DFT results

Formula	System	Functional	Remark	Core-level Ru 3d5/2 binding energy (from the Fermi level, calibrated to one measured line) [eV]	Core-level Ru 3d5/2 binding-energy shift (relative to the substrate's own line) [eV]	Initial-state part of the Ru 3d5/2 shift (relative to the substrate's own line) [eV]	Final-state (screening) part of the Ru 3d5/2 shift (relative to the substrate's own line) [eV]
Ru(0001) surface with a 1/4 ML p(2×2) oxygen adlayer in hcp hollow sites	surface Ru atom (bonded to H and 9 Ru; 1.2 Å below the adsorbate-free surface's top heavy atom; one of 2 alike) beside reacted SiH4 (split into SiH2 (on Ru) and 2 × H (on Ru)), coverage 0.99 × 10¹⁴ cm⁻²	r2SCAN ΔSCF on r2SCAN+rVV10 geometries	its lab check passed, but had no case like this; other products may be lower	279.52	-0.47	-0.40	-0.07